Computed values

We ran RPBE//r2SCAN+rVV10 on the reaction Ga(en)* + 3 F* → Ga vacancy + GaF3(en)(g) (en = ethylenediamine) at a top Ga atom (originally bonded to 5 F) on GaF3(01-12) at its fivefold site (2.01 nm^2 surface supercell) (remark: not checked against measurements) and found that its desorption energy of the etch product is 2.50 eV.
When O incorporated on the N sublattice next to Ti incorporated on the Al sublattice in wurtzite aluminum nitride [P63mc] (charge +1, spin 1/2, about Cs symmetry, nucleus: Ti with 3 N at 1.94 to 2.07 Å and 1 O at 2.10 Å, part of the defect and with the most spin) is calculated with DD-PBE0 on HSE06 geometries (remark: transition-metal guests' couplings missed their lab check; much of the isotropic part may be the PAW potential's error; the orbital term is left out, and may be large), the isotropic ⁴⁷Ti hyperfine coupling a is 39.8 MHz.
When Na incorporated on the Mg sublattice next to an O vacancy in magnesium oxide [Fm-3m] (net charge -1 e) is calculated with r²SCAN (remark: such values missed their lab check, which had only other elements; the frozen core may make Mg's shifts 10 to 20% too large), the initial-state Mg 2p binding-energy shift from the perfect crystal (mean over 4 atoms 2.4 Å from the defect's centre) is -0.37 eV, the initial-state Mg 2p binding-energy shift from the perfect crystal (mean over 5 atoms 3.1 Å from the defect's centre) is -0.38 eV, the initial-state Mg 2p binding-energy shift from the perfect crystal (one atom 3.8 Å from the defect's centre) is -0.37 eV and the initial-state Mg 2p binding-energy shift from the perfect crystal (mean over 3 atoms 4.4 Å from the defect's centre) is -0.52 eV.
When interstitial hydrogen near the Al2O3/Si(001) heterointerface (0.8 Å into the Si from interface 1, the upper (001) face of Si against Al2O3, bonded to 1 O at charge +1, bonded to 1 Si at charge -1, Fermi level at the VBM of Si, against H2 molecules) is calculated with r²SCAN (remark: one site in one model; its depth differs with its charge; not checked against measurements), the formation energy (charge +1) is 0.00 eV.
When polar o-Hf0.5Zr0.5O2 with 6.25% of the cations replaced by Tm and 1.56% of the O sites left vacant as compensation (zero stress, single Hf15Zr15Tm2O63 SQS, homogeneous polarization switching via the tetragonal phase) is calculated with GGA-PBEsol (remark: the same calculation in r2SCAN+rVV10 missed its lab check; real films switch at far lower fields), the intrinsic coercive field from the path's steepest slope (forward) is 10.2 MV/cm and the intrinsic coercive field from the path's steepest slope (backward) is 8.8 MV/cm.
We ran r²SCAN on a Zn atom (bonded to 4 O; 2.39 Å from the defect) at interstitial H (charge -1; as a hydroxyl; nearest metals Zn at 2.4 Å, Zn at 2.4 Å, Zn at 2.5 Å, Zn at 2.8 Å and In at 2.9 Å) in amorphous multicomponent oxide with In, Ga and Zn cations in a mole ratio of 1:1:2 (remark: such values missed their lab check; a learned potential made the glass; it may ionize in a larger cell; metals trap two of the electrons, and in HSE06 such forms are almost never as stable as charge +1; includes a lasting rearrangement of the glass) and found that its quadrupole coupling C_Q of ⁶⁷Zn is -20.9 MHz and its field-gradient asymmetry η is 0.25.
When F atom transfer from adsorbed AlClF2 to the Al-terminated NiAl(100) surface, leaving AlClF* is calculated with RPBE//rev-vdW-DF2, the activation barrier from the adsorbed reactant is 0.34 eV and the energy of the transition state relative to the gas-phase reactant is -1.70 eV.
We ran r2SCAN+rVV10 on a surface O atom (bonded to H and Hf, and to Si of the adsorbate; 0.2 Å above the adsorbate-free surface's top heavy atom) beside intact adsorbed SiMe2Cl2 on hydroxylated monoclinic HfO2(-111) surface (2.3 terminal OH/nm², 2.3 bridging OH/nm²) (areal coverage of 0.76 per square nanometer) (remark: partly dissociated, with a bond stretched by over 18%; at best metastable, as a reacted form is lower) and found that its bond length O-H is 0.98 Å, its bond length O-Hf is 2.26 Å and its bond length O-Si (to the adsorbate) is 1.71 Å.
We ran r²SCAN on an O atom (neighbours Ga at 1.89 Å (which has 4 O), Ga at 1.92 Å (5 O), Zn at 1.92 Å (4 O); H at 2.25 Å; 2.25 Å from the defect) at interstitial H (charge -1; as H on metal; nearest metals Ga at 1.6 Å, Ga at 1.7 Å, Ga at 2.8 Å, Ga at 3.0 Å and Ga at 3.1 Å) in amorphous GaZnO_x (Ga/Zn = 5/1) (remark: such values missed their lab check; a learned potential made the glass; usually not the lowest form at this charge) and found that its quadrupole coupling C_Q of ¹⁷O is 5.45 MHz and its field-gradient asymmetry η is 0.58.
When interstitial O near the a-HfO2/a-InGaZn4O7 interface (in amorphous HfO2, 2.4 Å away from interface 1, relaxed coordination 3 × Hf + 1 × O in charge state +2 and 4 × Hf in charge state -2) is calculated with TASK (remark: one site in one model; one charge is only metastable; the glass itself may hold the carrier; the defect moves or rebonds away from this site; the same calculation in HSE06 missed its lab check), the transition level above valence band of amorphous InGaZn4O7 (+2/0) is 0.00 eV.
When dimolybdenum carbide [Pbcn] (ζ-Fe2N type, a < c < b, (010)[100] shear, other stresses relaxed) is calculated with GGA-PBEsol, the true shear stress (at 1.4% shear strain) is 2.78 GPa, the true shear stress (at 3.5% shear strain) is 6.89 GPa, the true shear stress (at 7% shear strain) is 13.4 GPa, the true shear stress (at 10.5% shear strain) is 19.0 GPa and the true shear stress (at 14% shear strain) is 23.5 GPa.
When the reaction Sr-O + NH3 → Sr-NH2 + H-O of one molecule with one Sr-O bond in SrTiO3 in the amorphous state (d(Sr–O) = 2.61 Å, bond selected for a low-lying product, attacked Sr 8-fold coordinated by O, leaving O bonded to 1 Ti and 3 Sr, angles 87°, 104°, 159° to the bond) is calculated with rev-vdW-DF2 on r2SCAN+rVV10 geometries (remark: the same calculation in r2SCAN+rVV10 missed its lab check on reaction energies; a learned potential made the glass; other bonds change too; the search is unsure in glasses with a metal; the attacked bond doesn't fully break), the reaction energy (from the free gas and the empty glass, negative if favourable) is 0.34 eV.